Computed values

When C16H30Si2 in P-1 (at a pressure of 1.5 GPa) is calculated with non-SCC DFTB+LJ (tight binding) (remark: doubtful), the directionally averaged hole effective mass (harmonic mean) is 7.093 mₑ.
We ran DFT-r2SCAN on La2PbHfO6 in R3 (remark: doubtful) and found that its directionally averaged hole effective mass (harmonic mean) is 2.619 mₑ.
We ran DFT-HSE06 on K2TaSBr5 in I4mm (remark: doubtful) and found that its directionally averaged hole effective mass (harmonic mean) is 1.277 mₑ.
When Li2NbVS4 in P-6m2 is calculated with DFT (LDA), the directionally averaged hole effective mass (harmonic mean) is 0.811 mₑ, the Voigt–Reuss–Hill shear modulus is 67.03 GPa, the Hill-averaged Young's modulus is 162.6 GPa, the elastic stiffness c11 is 213.1 GPa and the elastic stiffness c12 is 56.03 GPa.
We ran rVV10 on oxammite (C2H10N2O5) ((100)-plane biaxial strain: +1.6%) and found that its directionally averaged hole effective mass (harmonic mean) is 4.409 mₑ, its strain energy is 0.717 meV per atom and its average in-plane normal stress (+ tensile, − compressive) is 0.877 GPa.
We ran HSE06+D3(BJ) on C18H8N4O2 in C2/m (at a pressure of 2 GPa) (remark: doubtful) and found that its directionally averaged hole effective mass (harmonic mean) is 1.681 mₑ.
We ran GLLB-SC on As2SO2 in C2 ((001)-plane biaxial strain: +3%) and found that its directionally averaged hole effective mass (harmonic mean) is 1.325 mₑ.
We ran optB88-vdW on Na2YLaO4 in P2/m and found that its directionally averaged hole effective mass (harmonic mean) is 1.323 mₑ.
We ran DFT-r2SCAN on BaPbHgO2Br2 in Cm (remark: doubtful) and found that its directionally averaged hole effective mass (harmonic mean) is 2.381 mₑ.
When BaTi2O5 (BT2) in Pnma (+1.5% equibiaxial strain in (100), other strain components zero) is calculated with DFT-PBEsol, the directionally averaged hole effective mass (harmonic mean) is 6.205 mₑ, the strain energy is 5.037 meV per atom and the average in-plane normal stress (+ tensile, − compressive) is 4.223 GPa.
We ran PBEsol+D3 on C6H6BrN in P21/m (at a pressure of 6 GPa) (remark: doubtful) and found that its directionally averaged hole effective mass (harmonic mean) is 2.518 mₑ.
We ran MS-PBEl on chalcopyrite CuBSe2 in I-42d (at 12 GPa) and found that its directionally averaged hole effective mass (harmonic mean) is 0.399 mₑ.
We ran DFT-PBEsol on ZnBe4S2Se3 in I-4m2 and found that its directionally averaged hole effective mass (harmonic mean) is 0.398 mₑ.
We ran DFT (LDA) on C2N2S2Se in Pnma and found that its directionally averaged hole effective mass (harmonic mean) is 2.351 mₑ.
When H4SnNCl3 in R3 (at the lattice parameters of H4SnNBr3) is calculated with DFT-PBEsol, the directionally averaged hole effective mass (harmonic mean) is 0.488 mₑ.
We ran mBJ on H4MnO2Cl2 in C2/m (under uniaxial strain of +3% in the [001] direction, other dimensions fixed) (remark: not the ground state; doubtful) and found that its directionally averaged hole effective mass (harmonic mean) is 2.801 mₑ.
We ran DFT-r2SCAN on WO3 (tungstia) in Pbcn (remark: doubtful) and found that its directionally averaged hole effective mass (harmonic mean) is 1.949 mₑ.
We ran DFT-r2SCAN on BaSr2Ti3O9 in P-3m1 ((0001)-plane biaxial strain: +2.4%) and found that its directionally averaged hole effective mass (harmonic mean) is 1.253 mₑ, its strain energy is 15.94 meV per atom and its average in-plane normal stress (+ tensile, − compressive) is 8.736 GPa.
When KMgBiI6 in P312 is calculated with r2SCAN+rVV10, the directionally averaged hole effective mass (harmonic mean) is 1.926 mₑ.
We ran DFT-r2SCAN on Cd3Zn4SSe6 in Cm (uniaxial [010] strain of -0.75%) and found that its directionally averaged hole effective mass (harmonic mean) is 0.295 mₑ, its strain energy is 0.342 meV per atom and its uniaxial stress σ (positive in tension) is -0.490 GPa.
When Ag2Al2SeS3 in C2 is calculated with DFT-r2SCAN (remark: doubtful), the directionally averaged hole effective mass (harmonic mean) is 1.159 mₑ.
When HgAlGaSe2Te2 in C2 is calculated with DFT-r2SCAN, the directionally averaged hole effective mass (harmonic mean) is 0.307 mₑ.
We ran DFT-r2SCAN on Cd3Zn3S2Se4 in Pm (+1.6% biaxial strain in the (001) plane, other dimensions held) and found that its directionally averaged hole effective mass (harmonic mean) is 0.335 mₑ, its strain energy is 4.749 meV per atom and its average in-plane normal stress (+ tensile, − compressive) is 2.065 GPa.
We ran r2SCAN+D3(BJ) on C6H5NO3 in P21/m (at a pressure of 1 GPa) and found that its directionally averaged hole effective mass (harmonic mean) is 2.193 mₑ.
We ran DFT-r2SCAN on TiSnPt2S8 in C2/m (under uniaxial strain of +1.6% in the [001] direction, other dimensions fixed) (remark: doubtful) and found that its directionally averaged hole effective mass (harmonic mean) is 0.856 mₑ.
We ran mBJ on RbSbF4 in C2 (remark: doubtful) and found that its directionally averaged hole effective mass (harmonic mean) is 4.913 mₑ.
We ran LDA+U on H4CuO2Cl2 in Pmna (at 5 GPa) and found that its directionally averaged hole effective mass (harmonic mean) is 0.932 mₑ and its maximum atom-resolved spin moment is 0.627 Bohr magnetons.
When Ga4Al2P3As3 in Pm (uniaxial [100] strain of +1.2%) is calculated with r2SCAN+D3(BJ), the directionally averaged hole effective mass (harmonic mean) is 0.216 mₑ.
We ran DFT-r2SCAN on WSnO4 in Pnna ([010]–[001] shear strain: +3.6%) and found that its directionally averaged hole effective mass (harmonic mean) is 1.817 mₑ, its strain energy is 3.704 meV per atom and its shear stress τ is 2.390 GPa.
We ran DFT-r2SCAN on CaY2ZrO6 in R3 (remark: doubtful) and found that its directionally averaged hole effective mass (harmonic mean) is 2.809 mₑ.
When BaSrBi4O12 in C2/m is calculated with DFT-PBEsol (remark: doubtful), the directionally averaged hole effective mass (harmonic mean) is 3.914 mₑ.
When C8H4N2 in P21/c is calculated with DFT (LDA) (remark: doubtful), the directionally averaged hole effective mass (harmonic mean) is 2.362 mₑ.